Compound & Symmetry & System & Functional & Calculated bandgap energy [eV] \\
\hline
NaCaCoH6 (110) & #216 & t_film = 4.9 Å & HSEsol & 4.7 \\